Computed values

When the aqueous cleavage of the Si-N bond of SiCl(OH)2-NHSiH3 (a cluster model of nitride with leftover Cl) by HF2⁻ with NH4⁺ (reactants plus 3 explicit H2O, preformed etchant complex conc. 1 M, associative mechanism) is calculated with LC-ωPBE-D3(BJ)/SMD//B3LYP-D4 (remark: this method missed its lab check), the Gibbs free energy of the product complex relative to the separated reactants at 25 °C is -33.6 kJ mol⁻¹.
We ran r2SCAN ΔSCF on r2SCAN+rVV10 geometries on a W atom (bonded to 6 F, and to O of the surface) of intact adsorbed WF6 on bare m-HfO$_2$(001) surface (areal coverage of 0.95 per square nanometer) (remark: not checked against measurements; the surface is metastable, as it has a lower form; at best metastable, as a reacted form is lower; a bond of the surface opens; less sure, as electrons probably drifted into a level that the hole pulls down; less sure for a transition metal in a compound) and found that its W 4f7/2 core-level shift with respect to W bound to 6 F atoms in gaseous WF$_6$ is -2.61 eV and its final-state relaxation contribution to the W 4f7/2 chemical shift from tungsten bonded to 6 fluorine atoms in the free WF$_6$ molecule is -2.07 eV.
We ran rev-vdW-DF2 on an ordered monolayer of the thiol C12H10S (R-SH → RS* + H*, R = biphenyl-4-yl, H* on a surface anion) on pristine (10$\bar{1}$0) surface of wurtzite ZnO (surface density 2.39 molecules per nm², 2 in each cell) (remark: this kind of calculation missed its lab check; such changes were mostly too negative) and found that its work function change upon coating (vacuum level shift, no band bending) is -0.69 eV.
When Rh(acac)(cod) adsorbed on Rh(211) precovered with 7.3 CO per nm² (1.78 nm² cell, acac: acetylacetonate, cod: 1,5-cyclooctadiene) is calculated with rev-vdW-DF2, the largest Rh-C bond length inside the adsorbate is 2.18 angstrom.
When the reaction H(g) → H(surface) on Au(100) slab, initially bare, with H surface coverage of 0.7 atoms per square nanometre (periodic surface cell, 1.34 nm² in area) is calculated with r2SCAN+rVV10 (remark: this method missed its lab check), the avg. reaction energy, zero to current coverage is -2.32 eV.
When an O atom (bonded to 4 Zn; to 3 Zn without the defect; 2.68 Å from the defect) at interstitial H (charge -1; as H on metal; nearest metals Zn at 1.7 Å, Zn at 1.7 Å, Zn at 2.2 Å, Zn at 2.8 Å and Zn at 3.4 Å) in amorphous Ga-Zn oxide (Ga:Zn = 1:5) is calculated with HSE06 on r2SCAN geometries (remark: such values missed their lab check; a learned potential made the glass; usually not the lowest form at this charge), the ¹⁷O NMR quadrupolar coupling parameter C_Q is 2.55 MHz.
When the combined attack of HF and H$_3$O⁺ on a Sc(OH)$_2$(H$_2$O)-NHSc(OH)$_2$(H$_2$O) cluster representing ScN with Sc–N bond rupture in aqueous medium (3 additional explicit water molecules, 1 M preassociated etchant, incoming ligand binds to the metal first) is calculated with ωB97M-V/SMD//B3LYP-D4 (remark: this method missed its lab check; the metal has fewer neighbors than in many solids, so may react far more easily than its film; the metal may hold too few waters; ωB97M-V's barriers on metals are below measured ones; forms with a further bridge, which can be much lower, were left out), the gas-phase electronic energy component of the Gibbs free energy of activation at 25 °C is 79.3 kJ mol⁻¹, the continuum solvation term of the activation Gibbs energy ΔG‡ at 25 °C is -16.8 kJ mol⁻¹, the zero-point correction to the Gibbs free energy barrier at 25 °C is -10.6 kJ mol⁻¹, the thermal contribution to the activation enthalpy (excluding zero-point energy) at 25 °C is -2.9 kJ mol⁻¹ and the entropic contribution (−TΔS‡) to the Gibbs free energy of activation at 25 °C is 4.9 kJ mol⁻¹.
When an O atom (neighbours Zn at 1.94 Å (which has 4 O), Zn at 2.00 Å (4 O), Zn at 2.09 Å (5 O), In at 2.17 Å (5 O)) in amorphous ternary oxide containing indium and zinc in a mole ratio of 1 to 5 (pristine structure from quench run 2, 1 eV line broadening, absolute energy scale set by the measured peak of ZnO) is calculated with r2SCAN with a full core hole (remark: such values missed their lab check; a learned potential made the glass), the O K-edge absorption onset at a cross section of 0.25 Mb is 531.57 eV, the O K-edge XAS centroid (528–548 eV) is 538.72 eV, the energy of the 1st of 4 peaks in the oxygen K-edge X-ray absorption spectrum is 533.1 eV, the O K-edge XAS peak position (peak 2 of 4) is 537.4 eV, the O K-edge XAS peak energy E$_{peak}$ (3rd of 4) is 541.2 eV and the oxygen K-edge absorption peak energy (4th of 4 peaks) is 543.2 eV.